Simulation summary

Crystal, Space group, Case, Theory, Remark, Result
zinc-blende gallium arsenide, -, "C_i, net spin moment: 1 μB for charge +1, 2 μB for charge 0, metastable defect configuration for charge +1", HISS, the spin is unsure; such values missed their lab check, "energy released on relaxing charge state +1 from the equilibrium geometry of charge state 0 to its own 0.16 eV; Huang–Rhys factor for lattice relaxation after the charge-state change 0 → +1, evaluated in charge state +1 7.1; effective phonon energy at charge +1, +1/0 configuration coordinate 22 meV; energy released on relaxing charge state 0 from the equilibrium geometry of charge state +1 to its own 0.19 eV; Huang–Rhys factor for lattice relaxation after the charge-state change +1 → 0, evaluated in charge state 0 7.6; effective phonon energy at charge 0, +1/0 configuration coordinate 24 meV"
IGZO, "P2/m, #10", "nearest-neighbor O_i–O_i pair, cation-ordered structure, total magnetic moment 0 μB for q = 0 and 1 μB for q = -1, metastable configuration at q = 0", DD-r2SCAN, a lower electronic state was found; it has rearranged away from the named sites; one charge is never the lowest (negative U); the pair isn't bound at some charges; from an extrapolated curve; such values missed their lab check, energy released on relaxing charge state -1 from the equilibrium geometry of charge state 0 to its own 4.68 eV
θ-alumina, "C2/m, #12", "N_O, at the O site with 4 Al neighbors (average distance 1.93 Å), spin moment 1 μB in the 0 charge state and 0 μB in the -1 charge state, with the 0 charge state in a metastable structure", DD-r2SCAN, such values missed their lab check, "energy released on relaxing charge state 0 from the equilibrium geometry of charge state -1 to its own 1.67 eV; Huang–Rhys factor for lattice relaxation after the charge-state change -1 → 0, evaluated in charge state 0 28; effective phonon energy at charge 0, 0/-1 configuration coordinate 54 meV; energy released on relaxing charge state -1 from the equilibrium geometry of charge state 0 to its own 1.86 eV; Huang–Rhys factor for lattice relaxation after the charge-state change 0 → -1, evaluated in charge state -1 26; effective phonon energy at charge -1, 0/-1 configuration coordinate 66 meV"
diamond cubic silicon, -, "nearest-neighbor Si_i–Zn_Si pair, overall spin moment 0 μB when the defect charge is +2, 1 μB when it is +1", HISS, it has rearranged away from the named sites; such values missed their lab check, "energy released on relaxing charge state +2 from the equilibrium geometry of charge state +1 to its own 0.01 eV; Huang–Rhys factor for lattice relaxation after the charge-state change +1 → +2, evaluated in charge state +2 0.33; effective phonon energy at charge +2, +2/+1 configuration coordinate 35 meV; energy released on relaxing charge state +1 from the equilibrium geometry of charge state +2 to its own 0.01 eV; Huang–Rhys factor for lattice relaxation after the charge-state change +2 → +1, evaluated in charge state +1 0.32; effective phonon energy at charge +1, +2/+1 configuration coordinate 35 meV"
4H-silicon carbide, -, "nearest-neighbor F_i–Si_C pair, k-type C site, M = 1 μB (q = +2), M = 0 μB (q = +1), metastable structure at q = +2", DD-r2SCAN, one charge is never the lowest (negative U); such values missed their lab check, "energy released on relaxing charge state +2 from the equilibrium geometry of charge state +1 to its own 0.36 eV; Huang–Rhys factor for lattice relaxation after the charge-state change +1 → +2, evaluated in charge state +2 7.9; effective phonon energy at charge +2, +2/+1 configuration coordinate 38 meV; energy released on relaxing charge state +1 from the equilibrium geometry of charge state +2 to its own 0.42 eV; Huang–Rhys factor for lattice relaxation after the charge-state change +2 → +1, evaluated in charge state +1 8.6; effective phonon energy at charge +1, +2/+1 configuration coordinate 41 meV"
monoclinic ZrO2, P21/c, "Ta on Zr's site, net spin 0 μB at charge +1 and 1 μB at charge 0", HSE, such values missed their lab check, "energy released on relaxing charge state +1 from the equilibrium geometry of charge state 0 to its own 0.84 eV; Huang–Rhys factor for lattice relaxation after the charge-state change 0 → +1, evaluated in charge state +1 13; effective phonon energy at charge +1, +1/0 configuration coordinate 56 meV; effective phonon energy at charge 0, +1/0 configuration coordinate 53 meV"
beta-Si3N4, P63/m, "B on Si's site next to C on Si's site, net spin 1 μB at charge 0 and 0 μB at charge -1, in a metastable form at charge -1", HSE, the pair isn't bound at some charges; such values missed their lab check, "energy released on relaxing charge state 0 from the equilibrium geometry of charge state -1 to its own 0.87 eV; Huang–Rhys factor for lattice relaxation after the charge-state change -1 → 0, evaluated in charge state 0 12; effective phonon energy at charge 0, 0/-1 configuration coordinate 64 meV; energy released on relaxing charge state -1 from the equilibrium geometry of charge state 0 to its own 0.95 eV; Huang–Rhys factor for lattice relaxation after the charge-state change 0 → -1, evaluated in charge state -1 12; effective phonon energy at charge -1, 0/-1 configuration coordinate 70 meV"
zinc-blende indium phosphide, "F-43m, #216", "Ta_In, overall spin moment 1 μB when the defect charge is +1, 2 μB when it is 0", HISS, such values missed their lab check, "energy released on relaxing charge state +1 from the equilibrium geometry of charge state 0 to its own 0.14 eV; Huang–Rhys factor for lattice relaxation after the charge-state change 0 → +1, evaluated in charge state +1 6.1; effective phonon energy at charge +1, +1/0 configuration coordinate 22 meV; energy released on relaxing charge state 0 from the equilibrium geometry of charge state +1 to its own 0.14 eV; Huang–Rhys factor for lattice relaxation after the charge-state change +1 → 0, evaluated in charge state 0 5.9; effective phonon energy at charge 0, +1/0 configuration coordinate 22 meV"
rutile germanium dioxide, "P42/mnm, #136", "Va_O, overall spin moment 0 μB when the defect charge is +2, 1 μB when it is +1", DD-r2SCAN, one charge is never the lowest (negative U); from an extrapolated curve; such values missed their lab check, "energy released on relaxing charge state +1 from the equilibrium geometry of charge state +2 to its own 1.31 eV; Huang–Rhys factor for lattice relaxation after the charge-state change +2 → +1, evaluated in charge state +1 26"
zinc-blende GaP, F-43m, "Nb on Ga's site, net spin 2 μB at charge 0 and 1 μB at charge -1", HISS, the spin is unsure; such values missed their lab check, "energy released on relaxing charge state 0 from the equilibrium geometry of charge state -1 to its own 0.09 eV; Huang–Rhys factor for lattice relaxation after the charge-state change -1 → 0, evaluated in charge state 0 3.1; effective phonon energy at charge 0, 0/-1 configuration coordinate 24 meV; energy released on relaxing charge state -1 from the equilibrium geometry of charge state 0 to its own 0.08 eV; Huang–Rhys factor for lattice relaxation after the charge-state change 0 → -1, evaluated in charge state -1 3.0; effective phonon energy at charge -1, 0/-1 configuration coordinate 24 meV"
tetragonal SrTiO3, I4/mcm, "Ni on Ti's site, net spin 1 μB at charge -1 and 2 μB at charge -2", HISS, one charge is never the lowest (negative U); a lower electronic state was found; depends on the cell's size; may include a distortion of the host itself; such values missed their lab check, "energy released on relaxing charge state -1 from the equilibrium geometry of charge state -2 to its own 1.25 eV; Huang–Rhys factor for lattice relaxation after the charge-state change -2 → -1, evaluated in charge state -1 31; effective phonon energy at charge -1, -1/-2 configuration coordinate 33 meV; energy released on relaxing charge state -2 from the equilibrium geometry of charge state -1 to its own 1.45 eV; Huang–Rhys factor for lattice relaxation after the charge-state change -1 → -2, evaluated in charge state -2 34; effective phonon energy at charge -2, -1/-2 configuration coordinate 38 meV"
wurtzite gallium nitride, "P63mc, #186", "nearest-neighbor Zn_Ga–Mg_Ga pair, overall spin moment 1 μB when the defect charge is -1, 0 μB when it is -2", r²SCAN, the pair isn't bound at some charges; such values missed their lab check, "energy released on relaxing charge state -1 from the equilibrium geometry of charge state -2 to its own 0.24 eV; Huang–Rhys factor for lattice relaxation after the charge-state change -2 → -1, evaluated in charge state -1 4.6; effective phonon energy at charge -1, -1/-2 configuration coordinate 33 meV; energy released on relaxing charge state -2 from the equilibrium geometry of charge state -1 to its own 0.30 eV; Huang–Rhys factor for lattice relaxation after the charge-state change -1 → -2, evaluated in charge state -2 5.4; effective phonon energy at charge -2, -1/-2 configuration coordinate 40 meV"
2H-aluminum nitride, -, "Ag_Al, overall spin moment 1 μB when the defect charge is -1, 0 μB when it is -2", r²SCAN, such values missed their lab check, "energy released on relaxing charge state -1 from the equilibrium geometry of charge state -2 to its own 0.57 eV; Huang–Rhys factor for lattice relaxation after the charge-state change -2 → -1, evaluated in charge state -1 13; effective phonon energy at charge -1, -1/-2 configuration coordinate 32 meV; energy released on relaxing charge state -2 from the equilibrium geometry of charge state -1 to its own 0.63 eV; Huang–Rhys factor for lattice relaxation after the charge-state change -1 → -2, evaluated in charge state -2 16; effective phonon energy at charge -2, -1/-2 configuration coordinate 30 meV"
zinc-blende Si0.5Ge0.5, "F-43m, #216", "nearest-neighbor H_i–Va_Si pair, atomically ordered alloy, net magnetization 1 μB/cell (q = 0), 2 μB/cell (q = -1)", HISS, the spin is unsure; such values missed their lab check, "energy released on relaxing charge state 0 from the equilibrium geometry of charge state -1 to its own 0.10 eV; Huang–Rhys factor for lattice relaxation after the charge-state change -1 → 0, evaluated in charge state 0 10; effective phonon energy at charge 0, 0/-1 configuration coordinate 10 meV; energy released on relaxing charge state -1 from the equilibrium geometry of charge state 0 to its own 0.18 eV; Huang–Rhys factor for lattice relaxation after the charge-state change 0 → -1, evaluated in charge state -1 17; effective phonon energy at charge -1, 0/-1 configuration coordinate 11 meV"
beta-gallium oxide, -, "nearest-neighbor Va_Ga–N_O pair, CN(Ga site) = 4 O at 1.84 Å on average, CN(O site) = 3 Ga at 1.87 Å on average, total moment 0 μ_B in the -2 charge state and 1 μ_B in the -3 charge state", r²SCAN, one charge is never the lowest (negative U); a lower electronic state was found; the pair isn't bound at some charges; from an extrapolated curve; such values missed their lab check, energy released on relaxing charge state -3 from the equilibrium geometry of charge state -2 to its own 3.55 eV
HfSiO4, I41/amd, "Co on Hf's site, net spin 4 μB at charge -1 and 3 μB at charge -2", HISS, such values missed their lab check, "energy released on relaxing charge state -1 from the equilibrium geometry of charge state -2 to its own 1.09 eV; Huang–Rhys factor for lattice relaxation after the charge-state change -2 → -1, evaluated in charge state -1 24; effective phonon energy at charge -1, -1/-2 configuration coordinate 38 meV; energy released on relaxing charge state -2 from the equilibrium geometry of charge state -1 to its own 1.10 eV; Huang–Rhys factor for lattice relaxation after the charge-state change -1 → -2, evaluated in charge state -2 27; effective phonon energy at charge -2, -1/-2 configuration coordinate 33 meV"
C-type yttrium oxide, -, "yttrium-site vanadium, Y site with 6 O ligands, mean bond length 2.28 Å, net spin moment 1 μB when the charge is +1 and 2 μB when it is 0", HSE, such values missed their lab check, "energy released on relaxing charge state +1 from the equilibrium geometry of charge state 0 to its own 1.18 eV; Huang–Rhys factor for lattice relaxation after the charge-state change 0 → +1, evaluated in charge state +1 19; effective phonon energy at charge +1, +1/0 configuration coordinate 58 meV; energy released on relaxing charge state 0 from the equilibrium geometry of charge state +1 to its own 1.23 eV; Huang–Rhys factor for lattice relaxation after the charge-state change +1 → 0, evaluated in charge state 0 22; effective phonon energy at charge 0, +1/0 configuration coordinate 52 meV"
monoclinic hafnium oxide, "P21/c, #14", "nearest-neighbor Va_O–C_O pair, 4-fold Hf-coordinated O site (mean distance 2.20 Å) and 4-fold Hf-coordinated O site (mean distance 2.20 Å), total magnetic moment 1 μB for q = -1 and 0 μB for q = -2, metastable configuration for q = -1", DD-r2SCAN, such values missed their lab check, "energy released on relaxing charge state -1 from the equilibrium geometry of charge state -2 to its own 0.93 eV; Huang–Rhys factor for lattice relaxation after the charge-state change -2 → -1, evaluated in charge state -1 28; effective phonon energy at charge -1, -1/-2 configuration coordinate 26 meV; energy released on relaxing charge state -2 from the equilibrium geometry of charge state -1 to its own 0.90 eV; Huang–Rhys factor for lattice relaxation after the charge-state change -1 → -2, evaluated in charge state -2 27; effective phonon energy at charge -2, -1/-2 configuration coordinate 27 meV"
alpha-quartz silica, -, "nearest-neighbor Va_Si–Sn_Si pair, overall spin moment 0 μB when the defect charge is -2, 1 μB when it is -3", HSE, the same atoms are lower as another defect; a lower electronic state was found; it has rearranged away from the named sites; one charge is never the lowest (negative U); an unsure charge correction; such values missed their lab check, energy released on relaxing charge state -2 from the equilibrium geometry of charge state -3 to its own 5.37 eV
zincite (zinc oxide), -, "nearest-neighbor Va_Zn–N_O pair, net spin moment: 1 μB for charge 0, 2 μB for charge -1, metastable defect configuration for charge 0", DD-r2SCAN, one charge is never the lowest (negative U); may be a broken-symmetry spin state; such values missed their lab check, "energy released on relaxing charge state 0 from the equilibrium geometry of charge state -1 to its own 0.76 eV; Huang–Rhys factor for lattice relaxation after the charge-state change -1 → 0, evaluated in charge state 0 25; effective phonon energy at charge 0, 0/-1 configuration coordinate 26 meV; energy released on relaxing charge state -1 from the equilibrium geometry of charge state 0 to its own 0.98 eV; Huang–Rhys factor for lattice relaxation after the charge-state change 0 → -1, evaluated in charge state -1 27; effective phonon energy at charge -1, 0/-1 configuration coordinate 32 meV"
C, Fd-3m, "W on C's site, net spin 0 μB at charge +2 and 1 μB at charge +1", HISS, such values missed their lab check, "energy released on relaxing charge state +2 from the equilibrium geometry of charge state +1 to its own 0.89 eV; Huang–Rhys factor for lattice relaxation after the charge-state change +1 → +2, evaluated in charge state +2 29; effective phonon energy at charge +2, +2/+1 configuration coordinate 31 meV; energy released on relaxing charge state +1 from the equilibrium geometry of charge state +2 to its own 0.94 eV; Huang–Rhys factor for lattice relaxation after the charge-state change +2 → +1, evaluated in charge state +1 42; effective phonon energy at charge +1, +2/+1 configuration coordinate 23 meV"
rutile titanium dioxide, -, "Cu_Ti, overall spin moment 4 μB when the defect charge is +1, 3 μB when it is 0", HSE, the same atoms are lower as another defect; depends on the cell's size; from an extrapolated curve; such values missed their lab check, "energy released on relaxing charge state +1 from the equilibrium geometry of charge state 0 to its own 1.14 eV; Huang–Rhys factor for lattice relaxation after the charge-state change 0 → +1, evaluated in charge state +1 35"
rhombohedral LaAlO3, R-3c, "Cu on Al's site, net spin 1 μB at charge -1 and 0 μB at charge -2", HISS, such values missed their lab check, "energy released on relaxing charge state -1 from the equilibrium geometry of charge state -2 to its own 1.28 eV; Huang–Rhys factor for lattice relaxation after the charge-state change -2 → -1, evaluated in charge state -1 32; effective phonon energy at charge -1, -1/-2 configuration coordinate 35 meV; energy released on relaxing charge state -2 from the equilibrium geometry of charge state -1 to its own 1.25 eV; Huang–Rhys factor for lattice relaxation after the charge-state change -1 → -2, evaluated in charge state -2 32; effective phonon energy at charge -2, -1/-2 configuration coordinate 34 meV"
MgO, Fm-3m, "Hf on Mg's site, net spin 1 μB at charge +1 and 2 μB at charge 0", HSE, from an extrapolated curve; such values missed their lab check, "energy released on relaxing charge state 0 from the equilibrium geometry of charge state +1 to its own 1.25 eV; Huang–Rhys factor for lattice relaxation after the charge-state change +1 → 0, evaluated in charge state 0 18"